DFT results

compound; system; theory; remark; lower bound for the imaginary wavenumber at the transition state [cm⁻¹]
low-quartz SiO2 (0001) surface covered with geminal silanols at 9.7 OH groups per nm²; etch step (*O)2SiF2 + HCl(g) + NH3(g) → (*O)SiClF2 + *OH + NH3(g) (HCl breaking the Si-O back bond, with NH3 as the proton's relay), 1.44 nm² surface cell; r2SCAN+rVV10; "the saddle covers only a later part of the step; so low a frequency is only rough"; 59
Si(110):H (1 H per top Si); "etch step (*Si)(*SiH)SiCl2 → the surface without it + SiCl2(g) (SiCl2 leaving; once the site has reacted with 1 HCl), 1.25 nm² surface cell"; r2SCAN+rVV10; so low a frequency is only rough; 127